## Al4CoRh2Ru in P4mm, tetragonal
PBE results
density of states within about 0.2 eV of the Fermi energy: 0.312 states/eV per atom

## Co2SrO3 in Cmmm, orthorhombic, -1.6% biaxial strain in the (010) plane
PBE results
density of states within about 0.2 eV of the Fermi energy: 0.853 states/eV per atom
spin polarization P close to the Fermi level: -73.40 %
maximum site-projected spin moment: 1.182 Bohr magnetons
energy relative to the unstrained structure: 2.339 meV atom⁻¹
⟨σ∥⟩ (tension positive): -1.048 GPa

## MoTaS4, freestanding sheet, +1% uniaxial strain in its plane, at right angles to a shortest lattice vector, other dimensions held
PBE results
density of states within about 0.2 eV of the Fermi energy: 0.436 states/eV per atom
energy relative to the unstrained structure: 1.130 meV atom⁻¹
in-plane uniaxial stress (+ tensile, − compressive): 1.229 N/m

## LaFeSi in P4/nmm, -1.5% uniaxial strain along [001]
PBEsol results
density of states within about 0.2 eV of the Fermi energy: 0.872 states/eV per atom
energy relative to the unstrained structure: 0.840 meV atom⁻¹
uniaxial normal stress (compression negative): -0.964 GPa

## zirconium(IV) telluride (ZrTe2), freestanding sheet, +0.75% biaxial strain in its plane
PBEsol results
density of states within about 0.2 eV of the Fermi energy: 0.324 states/eV per atom
energy relative to the unstrained structure: 1.075 meV atom⁻¹
average in-plane stress (tensile positive): 0.421 N/m

## AgInCuSn in Pm, at 1.5 GPa
PBE results
density of states within about 0.2 eV of the Fermi energy: 0.341 states/eV per atom

## TaZrGe2 in Pmm2, orthorhombic, at 5 GPa
PBEsol results
density of states within about 0.2 eV of the Fermi energy: 0.463 states/eV per atom

## LaGe2TaO6 in P4/mmm, tetragonal
PBE results
density of states within about 0.2 eV of the Fermi energy: 0.285 states/eV per atom

## alpha-zirconium in P6_3/mmc, hexagonal, +2% uniaxial strain along [11-20], other dimensions held
AM05 results
density of states within about 0.2 eV of the Fermi energy: 1.056 states/eV per atom
⟨vF⟩: 3.179 10⁵ m/s

## Al2NiTi in I4/mmm, tetragonal
PBE results
density of states within about 0.2 eV of the Fermi energy: 1.030 states/eV per atom
⟨vF⟩: 2.170 10⁵ m/s
spin polarization P close to the Fermi level: 13.85 %
maximum site-projected spin moment: 0.677 Bohr magnetons

## AuTlAsCl in P3m1, at 2 GPa
LDA results
density of states within about 0.2 eV of the Fermi energy: 0.627 states/eV per atom

## ScFeLa2O6 in P4/mmm, tetragonal
PBEsol results
density of states within about 0.2 eV of the Fermi energy: 0.394 states/eV per atom
spin polarization P close to the Fermi level: -77.37 %

## Ga3InN2As2 in Pm, monoclinic, -0.5% uniaxial strain along [010]
PBEsol results
density of states within about 0.2 eV of the Fermi energy: 0.124 states/eV per atom

## RuB4 in Pnnm, on the lattice of FeB4
WC results
density of states within about 0.2 eV of the Fermi energy: 0.236 states/eV per atom

## ordered Hf0.8Zr0.2C in R-3m, rhombohedral, -2% biaxial strain in the (0001) plane
PBE results
density of states within about 0.2 eV of the Fermi energy: 0.142 states/eV per atom
energy relative to the unstrained structure: 17.29 meV atom⁻¹
⟨σ∥⟩ (tension positive): -11.14 GPa

## AuCa2Ge in Amm2, orthorhombic
LAK results
density of states within about 0.2 eV of the Fermi energy: 0.503 states/eV per atom
⟨vF⟩: 4.161 10⁵ m/s